Computed values

Calculations on Ta7Fe6 in R-3m with PBE yield a mean atomic volume of 14.7 Å^3/atom.